{"formula": "La2O(CN2)2", "sg": "C2/c", "case": "at 600 K", "xc": "DFT (r2SCAN)", "cubic anharmonic force as a percentage of the harmonic force at classical thermal displacements": 22, "percentage of the inverse lifetime of heat-carrying phonons due to four-phonon collisions": 14, "coherences' conductivity κC as a percentage of total lattice thermal conductivity": 24}